| Compound | Symmetry | System | Functional | Result |
|---|---|---|---|---|
| Tl3Co2Cl8 | C2/m | - | r2SCAN+U+rVV10 | avg. Bader vol. (Tl) 30.7 Å3; avg. Bader vol. (Co) 12.0 Å3; avg. Bader vol. (Cl) 30.3 Å3 |
| Al4NiSr2Ge2 | I4/mmm | - | DFT (r2SCAN) | resistivity × MFP, worst axis 142 ×10⁻¹⁶ Ω m² |
| PtCoTeO6 | P42nm | - | r2SCAN+U | n-type DOS effective mass 0.57 m₀; effective density of states at the conduction band edge at 300 K 1.1e+19 cm⁻³; separation between the lowest conduction band and the next one of the same spin 0.37 eV; effective hole mass 10 m₀; valence-band density-of-states effective mass 13 m₀; NV (300 K) 1.1e+21 cm⁻³ |
| BaSiP2O8 | C2/m | - | DFT (r2SCAN) | Bader partial charge averaged over Ba sites 1.71 e; Bader partial charge averaged over Si sites 3.39 e; Bader partial charge averaged over P sites 3.91 e; Bader partial charge averaged over O sites -1.61 e |
| PdRuYSi2 | I-4m2 | 99Ru Mössbauer parameters | DFT (r2SCAN) | isomer shift (IS) at the Ru site relative to Ru metal -0.36 mm/s; signed quadrupole coupling constant (QCC) of Ru -0.27 mm/s; electric field gradient Vzz at Ru -3.55 ×10²¹ V/m²; Ru quadrupolar asymmetry parameter ηQ 0.00 |
| ordered Sr3Sb1.5P0.5 | P21/c | - | r2SCAN+rVV10 | n-type DOS effective mass 0.23 m₀; effective density of states at the conduction band edge at 300 K 2.8e+18 cm⁻³; energy distance from the lowest conduction band to the next 0.15 eV; effective hole mass 2.1 m₀; valence-band density-of-states effective mass 2.2 m₀; NV (300 K) 8.2e+19 cm⁻³ |
| C6H5N3 | P21/m | - | r2SCAN+rVV10 | shortest H–N bond length 1.02 Å; shortest C–H bond length 1.07 Å; minimum C–C interatomic distance 1.21 Å; shortest C–N bond length 1.32 Å |
| IrRu3V | P21/m | - | DFT (r2SCAN) | μ_0M_s 0.075 T; spin polarization at the Fermi level 15 % |